| Crystal | Space group | System | Method | Remark | Density of states within about 0.4 eV of the Fermi level [states/eV per atom] |
|---|---|---|---|---|---|
| Al1 Co1 Ti1 | #194 | Ga substituting for Al (Ga$_\text{Al}$) (site 1 of 2), 1 in 12 | DFT (LDA) | doubtful: the average over energy may be far from the value at the Fermi level itself, and can even change the other way | 0.402 |
| ZrTa2Al4 | I4/mmm | - | OFR2 | - | 0.415 |
| TiMo7 | P4/mmm | neutral Mo vacancy (site 4 of 4), 32-atom cell | r2SCAN+D3(BJ)-ATM | - | 0.646 |
| LaYRu2Zn | Imm2 | - | r2SCAN+SOC | - | 0.723 |
| C2 Hf1 Sc3 Sn2 | #156 | neutral Sc-site vacancy (V$_\text{Sc}$) (site 3 of 3), 32-atom cell | HISS | - | 0.266 |
| A15 Ta3Au | Pm-3n | Mo substituting for Ta, 1 in 24 | DFT-r2SCAN | - | 1.044 |
| Cu2 La1 O4 Sb2 Se2 | #139 | Au substituting for Cu (Au$_\text{Cu}$), 1 in 8 | optB88-vdW+U | - | 0.249 |
| Al4 Ni1 Pt4 Ru3 | #8 | Au substituting for Pt (Au$_\text{Pt}$) (next to 3 Al and 5 Ru), 1 in 12 | DFT-r2SCAN | - | 0.663 |